| Compound | Space group | Case | Theory | E$_{surf}$ [J m⁻²] |
|---|---|---|---|---|
| BaIr2P2 | C2/c | (31-3) surface | r2SCAN meta-GGA | 0.90 |